Simulation summary

- simple cubic As: r²SCAN mean magnitude of the group velocity on the Fermi surface 16.79 10⁵ m/s